When WMo$_{3}$S$_{6}$Te$_{2}$ in P3m1 (-1.2% (0001) biaxial strain) is calculated with r2SCAN+rVV10 (remark: without LO-TO splitting), the highest zone-center phonon frequency is 465 cm-1.
We ran DFT (r2SCAN) on ZrNi2Ag3 in P6/mmm (on the lattice of ZrNi2Zn3) and found that its mean distance to the nearest neighbour is 2.514 Å and its mean distance from the Ag site to its 8 nearest neighbours is 2.457 Å.
When Cs$_{2}$AuAs in Cmcm is calculated with hybrid DFT (HSE06), the calculated smallest direct gap is 1.607 eV.
We ran HISS on VPt$_{2}$S$_{3}$Se$_{3}$ in P3m1 and found that its net magnetic moment is 0.14 μB/atom.
When Hf2SiP3 in P-4m2 is calculated with MACE-MPA-0 (machine-learned potential), the bulk modulus is 146 GPa.
When InAl5P3Sb3 in P3m1 is calculated with PET-MAD-S 1.6 (machine-learned potential) (remark: without LO-TO splitting), the highest zone-center phonon frequency is 424 cm-1.
In experiments on VB2 (hexagonal, P6/mmm), the formation enthalpy is -203.8 kJ/mol (298 K). We ran DFT (LDA) on vanadium diboride in R$\bar{3}$m (remark: doubtful: it includes the strain energy of another functional's geometry) and found that its formation energy is -0.67 eV/atom.
When LaNiRuSi2 in I-4m2 (on the lattice of LaNiRuGe2) is calculated with DFT (r2SCAN), the density of states within about 0.2 eV of the Fermi level is 0.576 states/eV per atom, the Drude plasma energy (mean over directions) is 4.023 eV, the Drude plasma energy (in the basal plane) is 3.438 eV, the Drude plasma energy (along c) is 4.991 eV, the resistivity times mean free path, ρλ (mean over directions) is 14.56 10⁻¹⁶ Ω m² and the resistivity times mean free path, ρλ (in the basal plane) is 18.29 10⁻¹⁶ Ω m².
We ran MACE-MPA-0 (machine-learned potential) on ordered InTe$_{0.5}$Se$_{0.5}$ in P4mm and found that its lowest optical phonon at the zone centre (negative if imaginary) is 28.57 cm⁻¹.
When CsInO$_{2}$ in R$\bar{3}$m is calculated with DFT-PBEsol, the calculated band gap is 2.17 eV.
We ran DFT-PBEsol on BaGa$_{4}$Ge$_{3}$ in P4/mmm and found that its volume is 21.3 Å³/atom.
We ran DFT (r2SCAN) on YTaN$_{2}$ in R$\bar{3}$m and found that its density of states within about 0.2 eV of the Fermi level is 0.327 states/eV per atom, its mean Fermi velocity is 6.312 10⁵ m/s, its Drude plasma energy (mean over directions) is 5.867 eV, its Drude plasma energy (in the basal plane) is 6.305 eV, its Drude plasma energy (along c) is 4.872 eV and its resistivity times mean free path, ρλ (mean over directions) is 10.62 10⁻¹⁶ Ω m².
We ran DD-r2SCANH on CsRbSn$_{2}$F$_{6}$ in Amm2 and found that its calculated smallest direct gap is 4.873 eV.
When Be$_{6}$S$_{5}$O in P31m (-0.8% (0001) biaxial strain) is calculated with r2SCAN+D3(BJ), the calculated band gap is 3.78 eV.
We ran DFT (LDA) on scandium digermanide in Cmcm (uniaxial strain ∥ [001]: +3.6%, transverse dimensions constant) and found that its lowest optical phonon at the zone centre (negative if imaginary) is 82.52 cm⁻¹.
When NbAl in Cmcm is calculated with DFT-PBEsol, the phonon-limited resistivity at 300 K is 22.1 μΩ cm.